OFR2 gives Pt2CuAl (P4/mmm) a density of states within about 0.4 eV of the Fermi energy of 0.223 states/eV per atom.
rMS-RPBEl predicts that Al1 Cu4 Ga3 Zr4 (P-43m) has a density of states within about 0.4 eV of the Fermi energy of 0.229 states/eV per atom.